Calculated properties

Crystal; Case; Theory; Remark; Result
(CH3)3CNH2(ads) → CH3C(CH2)(CH3)NH2(ads) + H(ads) on Ru(0001) at a CO precoverage of 7.9 nm⁻²; A = 1.02 nm²; harmonic transition-state theory on RPBE//rev-vdW-DF2; "may be too fast, as any rise to the separated fragments isn't counted; the reactant is unbound in this method, so this means little"; "log10(kf/s⁻¹) at 200 °C 4.1; log10(kf/s⁻¹) at 300 °C 5.6; log10(kf/s⁻¹) at 400 °C 6.7"
zincite (zinc oxide); rhenium dopant on a zinc site, charge +2, spin 3/2, about Cs symmetry, nucleus: Zn with 4 O at 1.94 to 1.99 Å, 3.55 Å from the atom with the most spin, mean of 2 alike; DD-PBE0 on HSE06 geometries; the isotropic part lacks core polarization; "⁶⁷Zn isotropic hyperfine interaction A_iso 7.98 MHz; ⁶⁷Zn dipolar hyperfine coupling T (A∥ = a_iso + 2T) 0.52 MHz"